Calculated properties

Pt<sub>3</sub>Cu<sub>2</sub> (R-3m), under an applied pressure of 4 GPa by r2SCAN (remark: doubtful: the average over energy may be far from the value at the Fermi level itself, and can even change the other way) → electronic density of states near the Fermi level (within about 0.2 eV) 0.755 states/eV per atom
Hf<sub>2</sub>AgNi (Amm2) by r2SCAN → electronic density of states near the Fermi level (within about 0.2 eV) 1.007 states/eV per atom, mean Fermi speed 2.433 10⁵ m/s, isotropically averaged Drude plasma energy 3.388 eV, direction-averaged resistivity scaling figure of merit (ρ<sub>0λ</sub>) 12.40 10⁻¹⁶ Ω m²
Hf3TiRh2 (P4mm) by optB88-vdW → electronic density of states near the Fermi level (within about 0.2 eV) 0.705 states/eV per atom
TiCuGe (P4/nmm), with the lattice vectors of ZrCuGe by BLYP → electronic density of states near the Fermi level (within about 0.2 eV) 0.640 states/eV per atom
Y<sub>3</sub>InN (Pm-3m), +0.75% biaxial strain parallel to (001) by PBEsol → electronic density of states near the Fermi level (within about 0.2 eV) 0.386 states/eV per atom, isotropically averaged Drude plasma energy 3.124 eV, unscreened plasma energy in the basal plane 3.139 eV, free-carrier plasma energy in the c direction 3.095 eV, direction-averaged resistivity scaling figure of merit (ρ<sub>0λ</sub>) 22.98 10⁻¹⁶ Ω m², ρ<sub>0λ</sub> within the basal plane 22.76 10⁻¹⁶ Ω m²
ZrRh<sub>2</sub>Au (P4/mmm) by rev-vdW-DF2 → electronic density of states near the Fermi level (within about 0.2 eV) 0.831 states/eV per atom, mean Fermi speed 3.110 10⁵ m/s
NbCuIn<sub>2</sub> (P4/mmm) by r2SCAN → electronic density of states near the Fermi level (within about 0.2 eV) 0.244 states/eV per atom, mean Fermi speed 6.496 10⁵ m/s, isotropically averaged Drude plasma energy 4.278 eV, unscreened plasma energy in the basal plane 4.235 eV, free-carrier plasma energy in the c direction 4.362 eV, direction-averaged resistivity scaling figure of merit (ρ<sub>0λ</sub>) 20.81 10⁻¹⁶ Ω m²
BaZnAg<sub>3</sub> (I4mm) by HISS → electronic density of states near the Fermi level (within about 0.2 eV) 0.349 states/eV per atom
CaNbP (P4/nmm) by r2SCAN+rVV10 → electronic density of states near the Fermi level (within about 0.2 eV) 0.727 states/eV per atom
Pb<sub>2</sub>Si (P3m1) by PBEsol → electronic density of states near the Fermi level (within about 0.2 eV) 0.214 states/eV per atom, shear modulus (VRH average) 14.90 GPa, aggregate Young's modulus Y (VRH) 39.73 GPa, elastic stiffness c11 59.69 GPa, elastic stiffness c12 27.57 GPa, elastic stiffness c13 28.80 GPa
Hf<sub>2</sub>ZrTaN<sub>4</sub> (Pmm2) by TM → electronic density of states near the Fermi level (within about 0.2 eV) 0.346 states/eV per atom
TiNbNi<sub>2</sub>Zn<sub>2</sub> (P-3m1) by HSE06 → electronic density of states near the Fermi level (within about 0.2 eV) 0.359 states/eV per atom, shear modulus (VRH average) 69.74 GPa, aggregate Young's modulus Y (VRH) 182.6 GPa, elastic stiffness c11 271.2 GPa, elastic stiffness c12 116.0 GPa, elastic stiffness c13 86.33 GPa
In<sub>3</sub>Al<sub>2</sub>P<sub>4</sub>Sb (R3m) by SCAN+rVV10 → electronic density of states near the Fermi level (within about 0.2 eV) 0.052 states/eV per atom
TiNiSi<sub>4</sub> (R-3m), uniaxial strain ε = -1.5% along [11-20] by LDA → electronic density of states near the Fermi level (within about 0.2 eV) 0.355 states/eV per atom, strain energy per atom 1.704 meV/atom, axial stress under uniaxial loading (tensile positive) -2.591 GPa
Ti<sub>3</sub>ReAu<sub>2</sub> (P4/mmm) by r2SCAN → electronic density of states near the Fermi level (within about 0.2 eV) 0.699 states/eV per atom, electron spin polarization in an energy window around E<sub>F</sub> 15.01 %, largest single-site spin moment (m<sub>max</sub>) 0.917 μB
WNb<sub>2</sub>CN<sub>2</sub> (Amm2) by r2SCAN → electronic density of states near the Fermi level (within about 0.2 eV) 0.097 states/eV per atom
Co<sub>2</sub>NiSn<sub>4</sub> (R-3m) by r2SCAN+rVV10 → electronic density of states near the Fermi level (within about 0.2 eV) 0.575 states/eV per atom
Y5Ga (P4/mmm) by vdW-DF3-opt1 → electronic density of states near the Fermi level (within about 0.2 eV) 1.305 states/eV per atom
Ti<sub>4</sub>ZnInO<sub>2</sub> (P-6m2), +2.4% biaxial strain parallel to (10-10) by rev-vdW-DF2 → electronic density of states near the Fermi level (within about 0.2 eV) 0.708 states/eV per atom, strain energy per atom 11.11 meV/atom, mean in-plane stress σ<sub>∥</sub> (positive = tensile) 5.625 GPa
BaIn2 (Imma), -0.75% biaxial strain in the (001) plane by HSE06 → electronic density of states near the Fermi level (within about 0.2 eV) 0.158 states/eV per atom, strain energy per atom 0.727 meV/atom, mean in-plane stress σ<sub>∥</sub> (positive = tensile) -0.501 GPa
LaAgSi (I4<sub>1</sub>md) by PBEsol → electronic density of states near the Fermi level (within about 0.2 eV) 0.799 states/eV per atom, shear modulus (VRH average) 31.42 GPa, aggregate Young's modulus Y (VRH) 83.97 GPa, elastic stiffness c11 110.8 GPa, elastic stiffness c12 73.48 GPa, elastic stiffness c13 63.23 GPa
Cs<sub>2</sub>VI<sub>3</sub>F (Immm), uniaxially strained by +3% along [010], zero transverse strain by LDA → electronic density of states near the Fermi level (within about 0.2 eV) 0.468 states/eV per atom, electron spin polarization in an energy window around E<sub>F</sub> 100 %, largest single-site spin moment (m<sub>max</sub>) 2.911 μB
TaB (Cmcm), (001) biaxial strain, ε<sub>∥</sub> = +1.6%, ε<sub>⊥</sub> = 0 by HSE06 → electronic density of states near the Fermi level (within about 0.2 eV) 0.196 states/eV per atom, mean Fermi speed 7.027 10⁵ m/s, strain energy per atom 12.60 meV/atom, mean in-plane stress σ<sub>∥</sub> (positive = tensile) 10.82 GPa
WAu5 (Cmmm) by r2SCAN → electronic density of states near the Fermi level (within about 0.2 eV) 0.702 states/eV per atom
Sn<sub>2</sub>Mo<sub>2</sub>CGe<sub>3</sub> (Pmm2) by HSE06 (remark: doubtful: it relaxed to a cell whose proportions differ from the given one's by over 8%) → electronic density of states near the Fermi level (within about 0.2 eV) 0.380 states/eV per atom
WNi<sub>6</sub>Zn (P4/mmm), (001) biaxial strain, ε<sub>∥</sub> = +2%, ε<sub>⊥</sub> = 0 by HSE06 → electronic density of states near the Fermi level (within about 0.2 eV) 0.213 states/eV per atom, strain energy per atom 12.94 meV/atom, mean in-plane stress σ<sub>∥</sub> (positive = tensile) 8.739 GPa
Pt<sub>5</sub>InGe (P4/mmm) by SCAN → electronic density of states near the Fermi level (within about 0.2 eV) 0.408 states/eV per atom
BaLa2Zn3 (P4/mmm) by PBEsol → electronic density of states near the Fermi level (within about 0.2 eV) 0.878 states/eV per atom, shear modulus (VRH average) 23.94 GPa, aggregate Young's modulus Y (VRH) 60.21 GPa, elastic stiffness c11 62.48 GPa, elastic stiffness c12 30.13 GPa, elastic stiffness c13 30.58 GPa
FePtF<sub>6</sub> (R-3), with the lattice vectors of CuPtF<sub>6</sub> by PBEsol → electronic density of states near the Fermi level (within about 0.2 eV) 0.300 states/eV per atom, electron spin polarization in an energy window around E<sub>F</sub> -99.99 %, largest single-site spin moment (m<sub>max</sub>) 3.647 μB
Pt₃TeSSe₄ (No. 156), -1% isotropic strain within the (0001) plane by MS0 → electronic density of states near the Fermi level (within about 0.2 eV) 0.160 states/eV per atom
SnHgSe<sub>2</sub> (Pmmn) by LDA → electronic density of states near the Fermi level (within about 0.2 eV) 0.063 states/eV per atom
Ti<sub>6</sub>BAs<sub>2</sub> (P-62m) by r2SCAN+rVV10 → electronic density of states near the Fermi level (within about 0.2 eV) 0.369 states/eV per atom